First-principles data

ordered Zr₀.₅Ti₀.₅S₁.₅Se₀.₅ (P3m1), I_Se, 1 in every 4 substituted / r2SCAN+D3(BJ) / substitution energy 0.05 eV